F-terminated Si(001)-(2×1), reaction H2(g) + F* → H* + HF(g) (exchange with a surface group; the two bonds swap partners) at a surface Si atom, A = 2.36 nm² per surface cell by transition-state theory on rev-vdW-DF2//r2SCAN+rVV10 (remark: not checked against measurements) → common logarithm of the barrier-crossing frequency per free site, in s⁻¹, from the gas at 1 Torr and 400 °C -10.4, common logarithm of the barrier-crossing frequency per free site, in s⁻¹, from the gas at 1 Torr and 600 °C -7.1, common logarithm of the barrier-crossing frequency per free site, in s⁻¹, from the gas at 1 Torr and 800 °C -4.9, common logarithm of the barrier-crossing frequency per free site, in s⁻¹, from the gas at 1 Torr and 1000 °C -3.5